Calculated properties

HSE06 hybrid DFT predicts that monoclinic ZrWO4 in Pc, #7 (remark: doubtful: it includes the strain energy of another functional's geometry) has an enthalpy of mixing ΔH_mix from the P21/c end members ZrO2 and WO2 of 84.78 meV/atom.